Calculated properties

Compound & Symmetry & System & Theory & Remark & Isotropic part of the ²⁹Si hyperfine tensor [MHz] & b(²⁹Si) (A∥ = a + 2b) [MHz] \\
\hline
diamond cubic Si & Fd-3m & B on Si's site next to Zn on Si's site, charge 0, spin 1/2, about Cs symmetry, nucleus: Si with 4 Si at 2.36 to 2.37 Å, 3.81 Å from the atom with the most spin, mean of 2 alike, the higher in isotropic coupling's size of 2 such & r²SCAN on HSE06 geometries & the ground state is unsure; probably depends on the cell's size; the isotropic part lacks core polarization & -11.4 & -3.98 \\
4H-SiC & P63mc & As on Si's site next to interstitial H, 4H polytype, charge +1, spin 1/2, on the quasi-cubic site of Si, about Cs symmetry, nucleus: Si with 4 C at 1.87 to 1.88 Å and 1 H at 2.10 Å, 3.23 Å from the atom with the most spin, mean of 2 alike & r²SCAN on HSE06 geometries & this charge is never the stable one; the isotropic part lacks core polarization & -34.4 & -1.16 \\